{"compound": "PtAuGa2", "space_group": "P-3m1", "method": "HSE06 hybrid DFT", "density of states within about 0.4 eV of the Fermi level [states/eV per atom]": 0.303}